Within HSE06 on r2SCAN+rVV10 geometries, the (100)-oriented 180° domain wall in tetragonal PbTiO3 (at +2% biaxial strain across the polar axis) (remark: not checked against measurements) is found to have a calculated VBM–CBM gap (of a single domain, on the supercell's k-mesh) of 2.89 eV, a calculated VBM–CBM gap (with the walls, on the supercell's k-mesh) of 3.08 eV, an upward shift of the valence band top from its single-domain position of -0.05 eV and a ΔEc relative to a single domain of 0.13 eV.
Within HSE06 on r2SCAN+rVV10 geometries, Sr-doped polar orthorhombic ZrO2 (Pca2₁) with Sr on 6.25% of cation sites and charge-compensating vacancies on 3.12% of O sites ((001) film at +2% biaxial strain, one quasi-random Zr30Sr2O62 cell) (remark: not checked against measurements) is found to have a calculated VBM–CBM gap (counting any defect levels) of 4.95 eV.
a rutile-type TiO2–SiO2 superlattice with (101) interfaces (1 and 1 cation planes in turn, stress-free, space group P21) was studied in HSE06 on r2SCAN+rVV10 geometries (remark: not checked against measurements), where its calculated VBM–CBM gap equals 3.29 eV.
Within DFT-r2SCAN, ZrO2:Co (6.25 cat%) in the monoclinic P21/c phase with compensating V_O on 3.12% of sites (stress-free, one quasi-random Zr30Co2O62 cell) (remark: not checked against measurements) is found to have a calculated VBM–CBM gap (counting any defect levels) of 2.17 eV.